Simulation summary

At the DFT (r2SCAN) level, the (100) surface plane of HfCoSi (P4/nmm, #129) (5.5 Å film) shows an E_surf of 2.68 J/m^2. According to DFT (r2SCAN), the (001) surface plane of Ba2IrO4 (I4/mmm, #139) (19.8 Å film) has a density of states N(E) averaged over approximately E_F ± 0.2 eV of 0.521 states/eV per atom. At the r2SCAN+rVV10 level, CoCu2Al2 (I4mm, #107) shows a density of states N(E) averaged over approximately E_F ± 0.2 eV of 0.404 states/eV per atom, a near-E_F spin polarization of -21.31 % and a maximum spin magnetic moment on a single atom of 0.958 μ_B. According to hybrid DFT (HSE06), Co_{V} in tetragonal rutile VO2 (25% Co) has a net spin magnetic moment per cell of 1.999 μ_B and a maximum spin magnetic moment on a single atom of 0.901 μ_B. At the HSE03 level, V_{C} (q = 0) in TiMoCN (P3, #143) (36-atom cell) shows a density of states N(E) averaged over approximately E_F ± 0.4 eV of 0.310 states/eV per atom. At the MVS level, V_{O} (q = 0) in PrZnSbO (P4/nmm, #129) (32-atom cell) (remark: doubtful: the cell's symmetry or starting geometry may have kept it from a lower structure) shows a maximum spin magnetic moment on a single atom of 2.065 μ_B. At the DFT (PBEsol) level, Sb_{Zn} in Zn2Ti3O8 (C2/m, #12) (1 in 4) shows a substitution energy of 1.96 eV. At the DFT (r2SCAN) level, Ta_{Cu} in stannite Cu2CdGeSe4 (I-42m, #121) (1 in 8) shows a lattice parameter a of 5.797 angstrom, a length of lattice vector c of 11.46 angstrom, an average of the 4 shortest interatomic distances from the doping site of 2.447 angstrom and a volumetric strain based on volume per atom of 4.253 %. According to DFT (r2SCAN), a neutral H interstitial in NbWMo14 (P4/mmm) (32-atom cell) has a density of states N(E) averaged over approximately E_F ± 0.4 eV of 0.556 states/eV per atom. At the DFT (r2SCAN) level, Zn2PAt (I-42d) shows a mean atomic volume of 26.7 Å3/atom. According to DFT (PBEsol), a neutral C interstitial in La3N2S (P-3m1) (24-atom cell, from the pure elements) has a defect formation enthalpy ΔH_f of 1.13 eV. At the DFT (LDA) level, the (010) surface plane of double perovskite Ca2ScSbO6 (8.5 Å film) shows a CBM depth below vacuum of 3.97 eV. According to DFT (r2SCAN), the (010) surface plane of ordered Ba1.5Sr1.5Mg (Immm, #71) (8.9 Å film) has a density of states N(E) averaged over approximately E_F ± 0.2 eV of 1.275 states/eV per atom. At the r2SCAN+D3(BJ) level, N substituting for O (site 3 of 7) in GeSi4O10 (Cm) (1 in 20) shows a net spin magnetic moment per cell of 1 μ_B and a maximum spin magnetic moment on a single atom of 0.613 μ_B. At the hybrid DFT (HSE06) level, Te substituting for Br in a sheet of CuC2NH2Br (16.7% Te) (remark: doubtful) shows a CBM depth below vacuum of 4.06 eV. According to WC, the (100) surface plane of Cs2PdH4 (P4_2/mnm, #136) (6.1 Å film) has a CBM depth below vacuum of 0.52 eV.